Relaxed structures from a DFT study of these cases:
- a 2-atom Sb cluster on α-cristobalite SiO2(101) with 2.4 OSiMe3 and 2.4 OH per nm²
- a single Sb adatom on α-cristobalite SiO2(101) with 2.4 OSiMe3 and 2.4 OH per nm²
- a 3-atom Sb cluster on α-cristobalite SiO2(101) with 2.4 OSiMe3 and 2.4 OH per nm²
- a 4-atom Sb cluster on α-cristobalite SiO2(101) with 2.4 OSiMe3 and 2.4 OH per nm²
- a 5-atom Sb cluster on α-cristobalite SiO2(101) with 2.4 OSiMe3 and 2.4 OH per nm²
- a 6-atom Sb cluster on α-cristobalite SiO2(101) with 2.4 OSiMe3 and 2.4 OH per nm²

They can include metastable forms and reference structures, such as a clean host or a free molecule. Learned potentials proposed many of the starting structures, and made any amorphous part.

A slab (C12H48O64SbSi36, net moment 3 μB), relaxed in r2SCAN+rVV10 with the first 40 atoms held:
161
Lattice="12.8567 0 0 -2.0524 12.6918 0 0 0 30.6" pbc="T T F"
H 7.08 2.814 2
H 3.353 5.987 2
H -0.375 9.16 2
H 8.755 12.333 2
H 1.73 0.184 2.474
H 10.859 3.357 2.474
H 7.132 6.53 2.474
H 3.405 9.703 2.474
O 5.86 1.102 3.332
O 2.133 4.275 3.332
O 11.262 7.448 3.332
O 7.535 10.621 3.332
Si 6.589 2.542 3.355
Si 2.862 5.715 3.355
Si -0.866 8.888 3.355
Si 8.264 12.061 3.355
Si 2.254 0.294 3.843
O 9.266 0.518 3.774
Si 11.383 3.467 3.843
O 5.539 3.691 3.774
Si 7.656 6.64 3.843
O 1.812 6.864 3.774
Si 3.929 9.813 3.843
O 10.942 10.037 3.774
O 0 2.816 3.898
O 9.129 5.989 3.898
O 5.402 9.162 3.898
O 1.675 12.335 3.898
Si 5.232 0.017 4.345
O 2.383 1.84 4.29
Si 1.505 3.19 4.345
O 11.512 5.013 4.29
Si 10.634 6.363 4.345
O 7.785 8.186 4.29
Si 6.907 9.536 4.345
O 4.058 11.358 4.29
O 7.806 2.577 4.414
O 4.078 5.75 4.414
O 0.351 8.923 4.414
O 9.48 12.096 4.414
Si 9.103 1.721 4.836
Si 5.377 4.892 4.847
Si 1.648 8.068 4.841
O 10.41 2.671 4.868
O 6.681 5.846 4.868
O 2.957 9.016 4.867
Si 10.778 11.235 4.855
O -0.774 12.192 4.868
O 5.284 0.638 5.835
O 10.678 7.003 5.827
O 6.936 10.155 5.845
O 1.522 3.802 5.85
O 8.88 1.121 6.312
O 5.185 4.296 6.336
O 1.431 7.487 6.327
O 10.589 10.642 6.347
O 9.637 5.068 7.229
Si 4.859 0.193 7.326
O 0.511 1.89 7.321
Si 10.267 6.556 7.322
O 5.897 8.228 7.27
Si 6.526 9.715 7.345
O 2.143 11.412 7.25
Si 1.141 3.377 7.364
O 11.109 0.576 7.633
Si 9.611 1.159 7.747
O 7.389 3.773 7.723
O 3.645 6.941 7.659
Si 5.877 4.329 7.798
Si 2.148 7.53 7.772
O -0.098 10.104 7.776
Si -1.61 10.668 7.828
O 3.75 1.218 7.893
O 9.15 7.562 7.909
O 0.04 4.381 7.997
O 5.414 10.719 7.957
O 6.139 0.246 8.306
Si 12.556 0.88 8.293
O 9.702 2.669 8.326
O 2.442 3.444 8.319
Si 8.889 4.064 8.257
O 11.561 6.614 8.281
Si 5.112 7.228 8.273
O 7.799 9.767 8.333
Si 1.399 10.425 8.303
O 5.925 5.838 8.389
O 2.222 9.033 8.374
O -1.545 12.18 8.408
O 8.751 0.237 8.743
Si 3.659 2.518 8.849
O 5.024 3.384 8.786
O 1.302 6.595 8.769
O 10.367 9.738 8.812
Si -0.068 5.743 8.869
Si 9.015 8.854 8.88
Si 5.335 12.068 8.853
O 12.432 1.47 9.8
O 8.925 4.656 9.766
O 5.043 7.829 9.779
O 1.428 11.055 9.798
H 12.055 2.349 9.915
H 4.649 8.698 9.907
H 1.068 11.937 9.931
H 8.432 5.46 9.956
O 3.407 2.011 10.352
O -0.302 5.418 10.426
O 8.732 8.35 10.373
O 5.146 11.709 10.408
H 0.037 8.52 10.533
H 7.684 2.162 10.673
H 11.185 8.215 10.854
H 5.991 1.754 10.961
H 3.886 4.976 11.209
H 9.904 0.324 11.296
H 6.823 6.053 11.302
C -0.671 8.139 11.276
H 6.394 9.88 11.311
C 6.995 1.703 11.387
H 0.951 3.66 11.383
H 2.242 6.8 11.602
H 5.25 3.997 11.749
Si -0.193 6.41 11.768
Si 5.453 12.642 11.762
Si 3.183 2.675 11.864
C 4.203 4.233 11.946
Si 8.062 8.117 11.869
H 0.839 2 11.965
H 8.387 5.619 12.038
C 1.364 2.949 12.1
C 7.564 6.333 12.059
H -0.617 8.812 12.136
C 6.539 9.156 12.113
H 5.647 8.53 12.161
C 7.277 12.654 12.152
H 7.015 2.318 12.291
C 1.556 6.494 12.396
H 7.668 11.676 12.432
H 10.516 5.575 12.67
H 1.91 5.552 12.809
H 3.403 11.797 12.83
H 3.343 0.454 12.928
H 4.143 4.702 12.931
H 9.518 0.646 12.985
C 11.545 5.628 13.031
H 7.066 6.223 13.027
H 9.657 9.633 12.975
C 3.758 1.444 13.13
H 1.15 3.313 13.108
H 6.617 9.707 13.051
C 4.448 11.882 13.13
H 4.843 1.356 13.161
H 11.877 4.605 13.225
H 1.612 7.249 13.186
H 10.195 7.965 13.162
C 9.317 8.608 13.15
H 4.807 10.879 13.36
H 11.549 6.167 13.98
Sb -1.959 12.324 14.027
H 4.49 12.475 14.046
H 3.417 1.743 14.125
H 8.861 8.577 14.143

A slab (C12H48O64SbSi36, net moment 3 μB), relaxed in r2SCAN+rVV10 with the first 40 atoms held:
161
Lattice="12.8567 0 0 -2.0524 12.6918 0 0 0 30.6" pbc="T T F"
H 7.08 2.814 2
H 3.353 5.987 2
H -0.375 9.16 2
H 8.755 12.333 2
H 1.73 0.184 2.474
H 10.859 3.357 2.474
H 7.132 6.53 2.474
H 3.405 9.703 2.474
O 5.86 1.102 3.332
O 2.133 4.275 3.332
O 11.262 7.448 3.332
O 7.535 10.621 3.332
Si 6.589 2.542 3.355
Si 2.862 5.715 3.355
Si -0.866 8.888 3.355
Si 8.264 12.061 3.355
Si 2.254 0.294 3.843
O 9.266 0.518 3.774
Si 11.383 3.467 3.843
O 5.539 3.691 3.774
Si 7.656 6.64 3.843
O 1.812 6.864 3.774
Si 3.929 9.813 3.843
O 10.942 10.037 3.774
O 0 2.816 3.898
O 9.129 5.989 3.898
O 5.402 9.162 3.898
O 1.675 12.335 3.898
Si 5.232 0.017 4.345
O 2.383 1.84 4.29
Si 1.505 3.19 4.345
O 11.512 5.013 4.29
Si 10.634 6.363 4.345
O 7.785 8.186 4.29
Si 6.907 9.536 4.345
O 4.058 11.358 4.29
O 7.806 2.577 4.414
O 4.078 5.75 4.414
O 0.351 8.923 4.414
O 9.48 12.096 4.414
Si 9.103 1.722 4.836
Si 5.376 4.891 4.847
Si 1.648 8.069 4.84
O 10.41 2.671 4.868
O 6.681 5.845 4.867
O 2.957 9.016 4.866
Si 10.778 11.235 4.855
O -0.774 12.191 4.867
O 5.284 0.637 5.835
O 10.678 7.003 5.827
O 6.938 10.154 5.845
O 1.518 3.802 5.851
O 8.881 1.121 6.312
O 5.181 4.295 6.335
O 1.431 7.486 6.326
O 10.588 10.64 6.346
O 9.623 5.073 7.229
O 2.13 11.414 7.245
Si 4.849 0.194 7.324
O 0.497 1.894 7.32
Si 10.258 6.558 7.32
O 5.888 8.232 7.268
Si 6.518 9.718 7.343
Si 1.13 3.38 7.364
O 11.102 0.575 7.645
Si 9.606 1.162 7.75
O 7.383 3.769 7.723
O 3.642 6.939 7.664
Si 5.872 4.327 7.796
Si 2.146 7.53 7.771
O -0.103 10.1 7.783
Si -1.614 10.669 7.828
O 3.742 1.225 7.884
O 9.144 7.572 7.899
O 5.407 10.729 7.943
O 0.031 4.387 7.997
O 6.123 0.244 8.311
Si 12.553 0.881 8.298
O 9.698 2.673 8.325
O 2.43 3.445 8.321
Si 8.881 4.065 8.258
O 11.547 6.614 8.286
Si 5.11 7.228 8.272
O 7.785 9.77 8.337
Si 1.396 10.425 8.302
O 5.924 5.837 8.385
O 2.22 9.034 8.37
O -1.545 12.182 8.407
O 8.737 0.247 8.744
Si 3.65 2.522 8.846
O 5.014 3.389 8.786
O 1.293 6.602 8.767
O 10.357 9.747 8.813
Si -0.076 5.749 8.869
Si 9.007 8.859 8.876
Si 5.325 12.07 8.851
O 12.435 1.472 9.805
O 8.91 4.66 9.766
O 5.046 7.825 9.78
O 1.428 11.056 9.797
H 12.057 2.348 9.922
H 4.659 8.697 9.911
H 1.064 11.938 9.931
H 8.419 5.465 9.951
O 3.401 2.009 10.348
O -0.306 5.428 10.428
O 8.728 8.344 10.365
O 5.143 11.695 10.403
H 0.06 8.53 10.496
H 7.681 2.148 10.689
H 11.211 8.237 10.837
H 5.986 1.735 10.959
H 3.909 4.968 11.218
H 9.894 0.318 11.318
C -0.641 8.161 11.25
H 6.39 9.869 11.342
C 6.986 1.683 11.393
H 0.958 3.672 11.381
H 6.869 6.038 11.404
H 2.269 6.805 11.549
H 5.266 3.974 11.748
Si -0.168 6.436 11.757
Si 5.441 12.62 11.764
Si 3.185 2.672 11.862
C 4.221 4.218 11.949
Si 8.091 8.131 11.879
H 0.834 2.019 11.977
H 8.48 5.639 12.047
C 1.368 2.964 12.101
C 7.646 6.338 12.115
H 5.664 8.479 12.144
H -0.576 8.844 12.101
C 6.541 9.128 12.126
C 7.263 12.628 12.163
H 6.997 2.292 12.301
C 1.592 6.515 12.356
H 7.656 11.646 12.425
H 10.551 5.638 12.717
H 1.945 5.576 12.777
H 3.384 11.766 12.814
H 3.311 0.444 12.919
H 4.169 4.682 12.938
H 9.679 9.711 12.898
H 9.497 0.604 13.011
H 4.828 1.318 13.145
C 3.746 1.427 13.12
H 1.163 3.338 13.107
C 11.589 5.68 13.052
H 7.209 6.224 13.112
H 1.666 7.28 13.135
H 10.244 8.06 13.148
C 9.357 8.69 13.122
H 6.592 9.655 13.081
C 4.428 11.849 13.12
H 11.91 4.655 13.253
H 4.786 10.845 13.345
H 11.622 6.233 13.993
H 4.465 12.436 14.041
H 3.416 1.73 14.118
H 8.916 8.694 14.123
Sb -2.003 12.4 14.124

A slab (C12H48O64SbSi36, net moment 3 μB), relaxed in r2SCAN+rVV10 with the first 40 atoms held:
161
Lattice="12.8567 0 0 -2.0524 12.6918 0 0 0 30.6" pbc="T T F"
H 7.08 2.814 2
H 3.353 5.987 2
H -0.375 9.16 2
H 8.755 12.333 2
H 1.73 0.184 2.474
H 10.859 3.357 2.474
H 7.132 6.53 2.474
H 3.405 9.703 2.474
O 5.86 1.102 3.332
O 2.133 4.275 3.332
O 11.262 7.448 3.332
O 7.535 10.621 3.332
Si 6.589 2.542 3.355
Si 2.862 5.715 3.355
Si -0.866 8.888 3.355
Si 8.264 12.061 3.355
Si 2.254 0.294 3.843
O 9.266 0.518 3.774
Si 11.383 3.467 3.843
O 5.539 3.691 3.774
Si 7.656 6.64 3.843
O 1.812 6.864 3.774
Si 3.929 9.813 3.843
O 10.942 10.037 3.774
O 0 2.816 3.898
O 9.129 5.989 3.898
O 5.402 9.162 3.898
O 1.675 12.335 3.898
Si 5.232 0.017 4.345
O 2.383 1.84 4.29
Si 1.505 3.19 4.345
O 11.512 5.013 4.29
Si 10.634 6.363 4.345
O 7.785 8.186 4.29
Si 6.907 9.536 4.345
O 4.058 11.358 4.29
O 7.806 2.577 4.414
O 4.078 5.75 4.414
O 0.351 8.923 4.414
O 9.48 12.096 4.414
Si 9.103 1.722 4.837
Si 5.376 4.891 4.848
Si 1.649 8.069 4.839
O 10.41 2.671 4.867
O 6.681 5.845 4.867
O 2.957 9.016 4.866
Si 10.778 11.235 4.854
O -0.774 12.191 4.866
O 5.282 0.634 5.837
O 1.519 3.804 5.85
O 10.675 7 5.829
O 6.941 10.153 5.845
O 8.882 1.122 6.313
O 5.18 4.295 6.335
O 1.431 7.487 6.324
O 10.589 10.641 6.345
O 9.617 5.071 7.231
O 2.134 11.409 7.248
Si 4.85 0.19 7.326
O 0.498 1.888 7.306
Si 10.256 6.554 7.321
O 5.892 8.228 7.266
Si 6.52 9.715 7.341
Si 1.129 3.374 7.36
O 11.102 0.578 7.648
O 7.379 3.766 7.723
O 3.643 6.94 7.66
Si 9.604 1.161 7.752
Si 5.868 4.325 7.798
Si 2.145 7.525 7.769
O -0.101 10.102 7.781
Si -1.612 10.671 7.826
O 3.743 1.22 7.89
O 9.146 7.57 7.905
O 5.407 10.726 7.937
O 0.025 4.374 7.996
O 6.125 0.24 8.313
Si 12.555 0.883 8.294
O 9.692 2.672 8.33
O 2.427 3.438 8.318
Si 8.875 4.064 8.261
O 11.548 6.604 8.283
Si 5.111 7.228 8.271
O 7.786 9.768 8.337
Si 1.397 10.422 8.305
O 5.921 5.835 8.386
O 2.214 9.027 8.375
O -1.545 12.183 8.405
O 8.738 0.242 8.745
Si 3.647 2.518 8.849
O 5.009 3.387 8.788
O 1.295 6.586 8.757
O 10.359 9.75 8.811
Si 5.327 12.063 8.849
Si -0.076 5.738 8.866
Si 9.01 8.861 8.877
O 12.448 1.483 9.797
O 8.901 4.66 9.769
O 5.045 7.828 9.778
O 1.428 11.054 9.8
H 12.068 2.359 9.913
H 8.431 5.479 9.947
H 4.659 8.701 9.907
H 1.068 11.937 9.931
O 3.392 2.008 10.351
O -0.3 5.423 10.428
O 8.736 8.351 10.368
H 0.049 8.517 10.387
O 5.146 11.677 10.398
H 7.671 2.125 10.709
H 11.217 8.224 10.801
H 5.975 1.709 10.969
H 3.943 4.944 11.243
C -0.62 8.169 11.178
H 9.88 0.292 11.338
C 6.973 1.655 11.407
H 0.953 3.661 11.407
H 2.313 6.802 11.445
H 6.395 9.855 11.38
H 6.964 6.032 11.51
Si -0.124 6.464 11.727
H 5.28 3.933 11.791
Si 5.43 12.591 11.769
Si 3.181 2.656 11.872
Si 8.143 8.161 11.902
H 0.824 2.017 12.032
C 4.235 4.19 11.978
H -0.529 8.883 12.002
C 1.369 2.959 12.13
H 8.612 5.682 12.076
H 5.703 8.424 12.136
C 6.558 9.101 12.15
C 7.764 6.359 12.182
C 7.248 12.601 12.181
H 6.979 2.258 12.319
C 1.651 6.55 12.276
H 7.641 11.618 12.442
H 2.002 5.621 12.723
H 10.623 5.725 12.797
H 3.361 11.722 12.775
H 3.284 0.411 12.885
H 9.706 9.821 12.859
H 9.479 0.575 13.03
H 4.173 4.653 12.966
H 1.753 7.34 13.027
H 4.807 1.266 13.146
C 3.726 1.386 13.113
H 1.185 3.353 13.133
C 11.673 5.765 13.085
H 10.319 8.19 13.127
C 9.415 8.796 13.106
H 6.577 9.605 13.117
C 4.399 11.804 13.103
H 7.378 6.239 13.199
H 11.991 4.745 13.315
H 4.755 10.798 13.323
H 11.753 6.356 14.001
H 4.416 12.38 14.031
H 3.388 1.669 14.113
H 8.992 8.803 14.114
Sb 0.692 10.235 14.599

A slab (C12H48O64SbSi36, net moment 3 μB), relaxed in r2SCAN+rVV10 with the first 40 atoms held:
161
Lattice="12.8567 0 0 -2.0524 12.6918 0 0 0 30.6" pbc="T T F"
H 7.08 2.814 2
H 3.353 5.987 2
H -0.375 9.16 2
H 8.755 12.333 2
H 1.73 0.184 2.474
H 10.859 3.357 2.474
H 7.132 6.53 2.474
H 3.405 9.703 2.474
O 5.86 1.102 3.332
O 2.133 4.275 3.332
O 11.262 7.448 3.332
O 7.535 10.621 3.332
Si 6.589 2.542 3.355
Si 2.862 5.715 3.355
Si -0.866 8.888 3.355
Si 8.264 12.061 3.355
Si 2.254 0.294 3.843
O 9.266 0.518 3.774
Si 11.383 3.467 3.843
O 5.539 3.691 3.774
Si 7.656 6.64 3.843
O 1.812 6.864 3.774
Si 3.929 9.813 3.843
O 10.942 10.037 3.774
O 0 2.816 3.898
O 9.129 5.989 3.898
O 5.402 9.162 3.898
O 1.675 12.335 3.898
Si 5.232 0.017 4.345
O 2.383 1.84 4.29
Si 1.505 3.19 4.345
O 11.512 5.013 4.29
Si 10.634 6.363 4.345
O 7.785 8.186 4.29
Si 6.907 9.536 4.345
O 4.058 11.358 4.29
O 7.806 2.577 4.414
O 4.078 5.75 4.414
O 0.351 8.923 4.414
O 9.48 12.096 4.414
Si 9.103 1.722 4.834
Si 5.377 4.892 4.847
Si 1.648 8.068 4.841
O 10.41 2.671 4.867
O 6.681 5.846 4.866
O 2.957 9.016 4.866
Si 10.778 11.235 4.855
O -0.774 12.191 4.866
O 5.275 0.636 5.836
O 1.534 3.808 5.846
O 10.668 7.005 5.828
O 6.935 10.154 5.846
O 8.876 1.116 6.306
O 5.188 4.294 6.335
O 1.429 7.481 6.325
O 10.593 10.639 6.347
O 9.619 5.07 7.219
Si 4.85 0.191 7.327
O 0.507 1.885 7.283
Si 10.255 6.555 7.322
O 5.882 8.229 7.262
Si 6.516 9.714 7.343
O 2.137 11.408 7.255
Si 1.137 3.372 7.351
O 11.108 0.573 7.62
Si 9.611 1.156 7.738
O 7.387 3.771 7.737
O 3.639 6.93 7.66
Si 5.874 4.325 7.798
Si 2.142 7.519 7.77
O -0.099 10.105 7.794
Si -1.611 10.67 7.83
O 3.744 1.216 7.899
O 9.149 7.563 7.927
O 0.03 4.376 7.97
O 5.409 10.725 7.953
O 6.135 0.249 8.298
Si 12.556 0.888 8.271
O 9.708 2.668 8.307
O 2.426 3.432 8.322
Si 8.891 4.061 8.255
O 11.551 6.602 8.279
Si 5.106 7.227 8.268
O 7.786 9.761 8.334
Si 1.403 10.418 8.311
O 5.922 5.837 8.385
O 2.219 9.023 8.368
O -1.549 12.186 8.402
O 8.75 0.24 8.736
O 5.012 3.387 8.783
O 1.291 6.588 8.766
O 10.359 9.749 8.814
Si 5.332 12.074 8.849
Si 3.65 2.517 8.854
Si -0.075 5.729 8.856
Si 9.008 8.861 8.89
O 12.437 1.508 9.766
O 8.951 4.649 9.763
O 5.042 7.83 9.774
O 1.449 11.033 9.812
H 12.062 2.389 9.87
H 4.639 8.695 9.901
H 8.424 5.426 9.975
H 1.071 11.905 9.97
O 3.406 2.018 10.362
O -0.307 5.368 10.404
O 8.729 8.382 10.392
O 5.143 11.721 10.404
H 7.696 2.171 10.646
H -0.078 8.475 10.566
H 6 1.776 10.934
H 11.082 8.11 10.896
H 3.864 5.008 11.127
H 6.757 6.054 11.09
H 9.894 0.368 11.287
C -0.767 8.053 11.304
H 6.365 9.879 11.288
C 7.002 1.722 11.362
H 0.956 3.67 11.395
H 2.178 6.809 11.609
H 5.249 4.063 11.672
Si -0.239 6.333 11.767
Si 7.993 8.076 11.846
Si 5.451 12.661 11.753
Si 3.201 2.719 11.862
C 4.202 4.291 11.879
C 7.426 6.302 11.919
H 0.859 2.028 12.027
H 8.232 5.569 11.975
C 1.385 2.981 12.123
C 6.513 9.173 12.104
Sb -1.59 11.735 12.092
C 7.276 12.667 12.136
H 5.604 8.578 12.197
H -0.725 8.703 12.182
H 7.024 2.345 12.26
C 1.504 6.482 12.405
H 7.673 11.68 12.374
H 10.488 5.421 12.624
H 1.898 5.562 12.828
H 6.83 6.186 12.829
H 3.393 11.83 12.815
H 4.153 4.789 12.851
H 3.384 0.544 13.024
H 9.526 0.628 12.99
C 11.51 5.492 13.002
H 6.636 9.747 13.024
H 1.188 3.37 13.126
C 4.438 11.911 13.119
H 4.898 1.445 13.159
C 3.814 1.54 13.159
H 11.864 4.474 13.179
H 1.527 7.249 13.185
H 10.088 7.768 13.171
C 9.203 8.399 13.22
H 9.531 9.442 13.222
H 4.79 10.907 13.357
H 11.487 6.012 13.961
H 4.478 12.508 14.033
H 3.508 1.894 14.147
H 8.706 8.208 14.176

A slab (C12H48O64SbSi36, net moment 3 μB), relaxed in PBEsol with the first 40 atoms held:
161
Lattice="12.8567 0 0 -2.0524 12.6918 0 0 0 30.6" pbc="T T F"
H 7.08 2.814 2
H 3.353 5.987 2
H -0.375 9.16 2
H 8.755 12.333 2
H 1.73 0.184 2.474
H 10.859 3.357 2.474
H 7.132 6.53 2.474
H 3.405 9.703 2.474
O 5.86 1.102 3.332
O 2.133 4.275 3.332
O 11.262 7.448 3.332
O 7.535 10.621 3.332
Si 6.589 2.542 3.355
Si 2.862 5.715 3.355
Si -0.866 8.888 3.355
Si 8.264 12.061 3.355
Si 2.254 0.294 3.843
O 9.266 0.518 3.774
Si 11.383 3.467 3.843
O 5.539 3.691 3.774
Si 7.656 6.64 3.843
O 1.812 6.864 3.774
Si 3.929 9.813 3.843
O 10.942 10.037 3.774
O 0 2.816 3.898
O 9.129 5.989 3.898
O 5.402 9.162 3.898
O 1.675 12.335 3.898
Si 5.232 0.017 4.345
O 2.383 1.84 4.29
Si 1.505 3.19 4.345
O 11.512 5.013 4.29
Si 10.634 6.363 4.345
O 7.785 8.186 4.29
Si 6.907 9.536 4.345
O 4.058 11.358 4.29
O 7.806 2.577 4.414
O 4.078 5.75 4.414
O 0.351 8.923 4.414
O 9.48 12.096 4.414
Si 9.105 1.72 4.847
Si 1.65 8.068 4.849
O 10.416 2.671 4.884
Si 5.379 4.891 4.859
O 6.688 5.846 4.882
O 2.963 9.016 4.882
Si 10.78 11.233 4.867
O -0.768 12.192 4.882
O 10.674 6.994 5.843
O 5.286 0.627 5.852
O 1.524 3.796 5.864
O 6.952 10.148 5.857
O 8.868 1.116 6.328
O 1.409 7.489 6.34
O 5.18 4.298 6.355
O 10.588 10.642 6.367
O 0.522 1.866 7.325
O 9.656 5.041 7.256
Si 10.282 6.535 7.349
O 5.921 8.198 7.269
O 2.154 11.388 7.268
Si 4.873 0.173 7.353
Si 1.152 3.358 7.385
Si 6.544 9.691 7.361
O 11.111 0.562 7.632
O 3.65 6.93 7.619
O 7.395 3.776 7.735
Si 9.609 1.144 7.766
Si 5.877 4.327 7.822
Si 2.152 7.518 7.778
O -0.091 10.097 7.802
O 3.764 1.194 7.948
Si -1.608 10.664 7.855
O 0.045 4.352 8.043
O 9.162 7.529 7.969
O 5.422 10.691 7.977
O 6.156 0.221 8.342
Si 12.551 0.878 8.315
O 2.455 3.425 8.345
Si 8.893 4.052 8.296
O 11.583 6.601 8.308
Si 5.102 7.226 8.281
Si 1.408 10.414 8.339
O 9.702 2.649 8.367
O 5.913 5.831 8.442
O 2.231 9.015 8.41
O 7.811 9.745 8.366
O -1.551 12.173 8.463
O 8.77 0.211 8.78
O 5.043 3.374 8.827
O 1.332 6.572 8.794
Si 3.673 2.506 8.901
Si -0.047 5.727 8.912
Si 9.028 8.834 8.934
O 10.385 9.724 8.853
Si 5.352 12.034 8.894
O 12.41 1.493 9.819
O 8.925 4.623 9.817
O 4.976 7.851 9.779
O 1.445 11.031 9.846
H 12.024 2.382 9.898
H 4.594 8.743 9.852
H 8.464 5.458 10.009
H 1.078 11.923 9.982
O 3.43 2.015 10.417
O 8.758 8.354 10.444
O 5.17 11.64 10.449
O -0.274 5.417 10.481
H 0.106 8.575 10.62
H 7.751 2.101 10.908
H 11.252 8.217 10.968
H 6.032 1.68 11.116
H 9.938 0.147 11.434
C -0.583 8.15 11.367
H 1.046 3.742 11.513
H 4.104 4.89 11.518
H 7.059 5.851 11.541
H 2.367 6.765 11.464
C 7.031 1.595 11.572
H 6.381 9.801 11.581
Si -0.063 6.421 11.82
Si 5.465 12.51 11.859
H 0.818 2.054 12.03
Si 3.213 2.592 11.977
Si 8.139 8.065 11.969
H 5.676 8.229 12.011
H 5.374 3.784 12.101
H 8.756 5.61 12.085
C 1.409 2.97 12.208
C 4.319 4.075 12.226
C 7.856 6.234 12.203
C 6.506 8.919 12.226
Sb -1.583 11.822 12.174
C 1.73 6.501 12.323
H -0.524 8.803 12.256
C 7.284 12.464 12.278
H 7.023 2.149 12.526
H 7.642 11.456 12.536
H 2.1 5.56 12.752
H 3.163 0.293 12.9
H 3.388 11.591 12.857
H 10.691 5.683 12.95
H 9.532 0.428 13.142
H 4.772 1.029 13.149
H 1.852 7.292 13.082
H 9.555 9.755 13.127
C 3.692 1.231 13.153
H 1.211 3.304 13.24
H 4.197 4.476 13.245
C 11.767 5.67 13.183
H 7.495 6.091 13.237
H 10.306 8.144 13.23
C 4.437 11.685 13.176
H 12.065 4.621 13.341
C 9.346 8.676 13.253
H 6.433 9.245 13.278
H 4.817 10.673 13.381
H -0.936 6.212 14.131
H 4.459 12.255 14.119
H 3.399 1.503 14.18
H 8.903 8.537 14.254

A slab (C12H48O64SbSi36, net moment 3 μB), relaxed in rev-vdW-DF2 with the first 40 atoms held:
161
Lattice="12.8567 0 0 -2.0524 12.6918 0 0 0 30.6" pbc="T T F"
H 7.08 2.814 2
H 3.353 5.987 2
H -0.375 9.16 2
H 8.755 12.333 2
H 1.73 0.184 2.474
H 10.859 3.357 2.474
H 7.132 6.53 2.474
H 3.405 9.703 2.474
O 5.86 1.102 3.332
O 2.133 4.275 3.332
O 11.262 7.448 3.332
O 7.535 10.621 3.332
Si 6.589 2.542 3.355
Si 2.862 5.715 3.355
Si -0.866 8.888 3.355
Si 8.264 12.061 3.355
Si 2.254 0.294 3.843
O 9.266 0.518 3.774
Si 11.383 3.467 3.843
O 5.539 3.691 3.774
Si 7.656 6.64 3.843
O 1.812 6.864 3.774
Si 3.929 9.813 3.843
O 10.942 10.037 3.774
O 0 2.816 3.898
O 9.129 5.989 3.898
O 5.402 9.162 3.898
O 1.675 12.335 3.898
Si 5.232 0.017 4.345
O 2.383 1.84 4.29
Si 1.505 3.19 4.345
O 11.512 5.013 4.29
Si 10.634 6.363 4.345
O 7.785 8.186 4.29
Si 6.907 9.536 4.345
O 4.058 11.358 4.29
O 7.806 2.577 4.414
O 4.078 5.75 4.414
O 0.351 8.923 4.414
O 9.48 12.096 4.414
Si 9.104 1.718 4.852
O 10.418 2.671 4.893
Si 5.378 4.888 4.865
O 6.689 5.846 4.892
Si 1.649 8.065 4.857
O 2.965 9.016 4.893
Si 10.779 11.23 4.875
O -0.766 12.191 4.892
O 5.278 0.638 5.849
O 10.67 7.013 5.839
O 1.531 3.811 5.86
O 6.938 10.157 5.859
O 8.862 1.099 6.327
O 1.406 7.469 6.345
O 5.179 4.277 6.358
O 10.588 10.624 6.374
O 9.6 5.072 7.232
Si 4.827 0.2 7.346
O 0.483 1.883 7.305
Si 10.235 6.567 7.339
O 5.86 8.227 7.277
O 2.111 11.407 7.272
Si 1.114 3.381 7.374
Si 6.492 9.722 7.363
O 11.1 0.519 7.651
O 3.631 6.876 7.664
Si 9.606 1.138 7.767
O 7.385 3.725 7.771
Si 5.873 4.31 7.831
Si 2.138 7.501 7.793
O -0.105 10.056 7.846
O 3.703 1.233 7.9
O 9.108 7.578 7.93
Si -1.616 10.655 7.87
O -0.012 4.387 7.987
O 5.366 10.739 7.954
Si 12.549 0.873 8.309
O 9.742 2.66 8.332
Si 8.896 4.048 8.287
O 11.52 6.629 8.328
Si 5.094 7.21 8.293
O 6.098 0.27 8.354
O 2.393 3.455 8.376
O 5.949 5.832 8.418
O 2.255 9.013 8.394
O 7.746 9.782 8.392
Si 1.406 10.404 8.351
O -1.522 12.18 8.446
O 8.73 0.246 8.789
O 4.997 3.39 8.836
O 1.278 6.591 8.814
Si 3.623 2.519 8.894
Si -0.104 5.736 8.9
Si 8.973 8.86 8.934
O 10.334 9.755 8.872
Si 5.301 12.075 8.891
O 12.415 1.495 9.815
O 8.963 4.629 9.809
O 4.992 7.812 9.808
H 11.992 2.367 9.907
H 4.542 8.667 9.92
O 1.468 11.013 9.866
H 8.455 5.432 10.014
H 1.084 11.892 10.031
O 3.389 1.993 10.406
O 8.701 8.343 10.436
O -0.33 5.374 10.461
O 5.121 11.695 10.453
H -0.044 8.518 10.615
H 7.784 2.176 10.788
H 11.1 8.152 10.934
H 6.059 1.792 10.993
H 3.911 4.995 11.228
H 9.926 0.237 11.328
H 6.811 5.949 11.275
H 0.951 3.685 11.446
C -0.745 8.094 11.351
H 6.293 9.82 11.39
C 7.05 1.71 11.463
H 2.222 6.78 11.589
H 5.281 4.007 11.781
Si -0.217 6.368 11.822
Si 5.46 12.623 11.823
Si 3.191 2.692 11.925
Si 7.991 8.055 11.927
C 4.227 4.251 11.976
H 0.825 2.038 12.097
H 8.37 5.551 12.082
C 7.52 6.248 12.066
C 1.371 2.99 12.185
H 5.557 8.425 12.201
H -0.705 8.747 12.238
C 6.445 9.073 12.178
Sb -1.552 11.767 12.229
C 7.296 12.574 12.196
H 7.042 2.305 12.391
C 1.55 6.517 12.421
H 7.66 11.571 12.459
H 10.512 5.475 12.757
H 1.934 5.61 12.901
H 3.386 11.772 12.882
H 3.352 0.477 13.041
H 9.575 0.553 13.04
H 4.17 4.731 12.966
H 6.984 6.122 13.022
C 11.552 5.55 13.105
H 6.51 9.6 13.142
H 4.87 1.388 13.244
C 3.778 1.478 13.215
H 1.185 3.392 13.193
H 1.602 7.337 13.156
H 9.495 9.563 13.219
C 4.436 11.871 13.195
H 11.909 4.528 13.304
H 10.115 7.896 13.271
C 9.202 8.501 13.282
H 4.801 10.869 13.455
H 11.56 6.102 14.058
H 4.465 12.49 14.104
H 3.439 1.808 14.21
H 8.707 8.35 14.256
